BEEF-vdW gives Al4Ti3 (space group I4/mmm) a density of states within about 0.2 eV of the Fermi level of 0.802 states/eV per atom.
DFT (r2SCAN) gives GaCo2Fe2 (space group R-3m) a density of states within about 0.2 eV of the Fermi level of 0.499 states/eV per atom, a spin polarisation near the Fermi level of -41.45 %, a shear modulus (Hill average) of 94.65 GPa, a Young's modulus (Hill average) of 240.2 GPa, an elastic constant C11 of 333.6 GPa and an elastic constant C12 of 103.0 GPa.
WC gives NiZnN (space group P4/mmm) (in the MgNiN lattice) (remark: doubtful: the average over energy may be far from the value at the Fermi level itself, and can even change the other way) a density of states within about 0.2 eV of the Fermi level of 0.751 states/eV per atom.
r2SCAN+SOC predicts that BaTaP2 (space group R-3m) has a density of states within about 0.2 eV of the Fermi level of 0.554 states/eV per atom and a mean Fermi velocity of 4.258 10⁵ m/s.
DFT (PBEsol) gives IrBa (space group Cmcm) a density of states within about 0.2 eV of the Fermi level of 0.527 states/eV per atom and an energy relative to the R-3m structure of 43.67 meV/atom.
HSE12s predicts that HfKS2 (space group R-3m) has a density of states within about 0.2 eV of the Fermi level of 0.307 states/eV per atom and a mean Fermi velocity of 6.697 10⁵ m/s.
DFT (r2SCAN) gives Hf5Pt4Au (space group P4/mmm) (on the lattice of Ti5Pt4Au) a density of states within about 0.2 eV of the Fermi level of 0.659 states/eV per atom.
rev-vdW-DF2 gives In2Au3PdCa2 (space group P3m1) ((0001) in-plane biaxial strain of -1%) a density of states within about 0.2 eV of the Fermi level of 0.480 states/eV per atom.
DFT (r2SCAN) gives AgPt4Sr2Sb3 (space group P-4m2) (remark: doubtful) a density of states within about 0.2 eV of the Fermi level of 0.362 states/eV per atom.
DFT (r2SCAN) gives Zn2Ag3CuSr4 (space group Cm) a density of states within about 0.2 eV of the Fermi level of 0.469 states/eV per atom.
DFT (PBEsol) predicts that RhEuGe3 (space group I4mm) (remark: doubtful: the average over energy may be far from the value at the Fermi level itself, and can even change the other way) has a density of states within about 0.2 eV of the Fermi level of 1.085 states/eV per atom and a spin polarisation near the Fermi level of 71.15 %.
BEEF-vdW gives Ag5Zn4 (space group I4/mmm) a density of states within about 0.2 eV of the Fermi level of 0.259 states/eV per atom.
WC gives GaIn3P2Sb2 (space group Pm) a density of states within about 0.2 eV of the Fermi level of 0.097 states/eV per atom.
vdW-DF-C09 gives Ga3Ni2Y2 (space group C2/m) (strained +4.5% in shear between [010] and [001]) a density of states within about 0.2 eV of the Fermi level of 0.703 states/eV per atom.
WC predicts that Au3Ta2 (space group I4/mmm) has a density of states within about 0.2 eV of the Fermi level of 0.596 states/eV per atom.
DFT (r2SCAN) predicts that ScPt2Cd (space group P4/mmm) (at 20 GPa) has a density of states within about 0.2 eV of the Fermi level of 0.235 states/eV per atom and a mean Fermi velocity of 8.727 10⁵ m/s.
DFT (LDA) gives Ni3C2 (space group P4/mbm) (at 6 gigapascals) a density of states within about 0.2 eV of the Fermi level of 0.713 states/eV per atom.
DFT (PBEsol) predicts that W2CrTaC3 (space group R3m) has a density of states within about 0.2 eV of the Fermi level of 0.547 states/eV per atom.
DFT (PBEsol) predicts that cubic BaPbO3 (space group Pm-3m) has a density of states within about 0.2 eV of the Fermi level of 0.363 states/eV per atom.
BLYP gives RhRu (space group Pmma) a density of states within about 0.2 eV of the Fermi level of 1.161 states/eV per atom and a mean Fermi velocity of 3.963 10⁵ m/s.
DFT (LDA) predicts that V3Ga (space group P63/mmc) (remark: doubtful: the average over energy may be far from the value at the Fermi level itself, and can even change the other way) has a density of states within about 0.2 eV of the Fermi level of 1.575 states/eV per atom.
WC predicts that Al3Co2 (space group P-3m1) has a density of states within about 0.2 eV of the Fermi level of 0.784 states/eV per atom.
DFT (r2SCAN) gives Hf4BP3 (space group Pm-3m) (at 4.5 gigapascals) a density of states within about 0.2 eV of the Fermi level of 0.317 states/eV per atom.
DFT (r2SCAN) predicts that ZnPd3Ca4 (space group Pmm2) has a density of states within about 0.2 eV of the Fermi level of 0.450 states/eV per atom.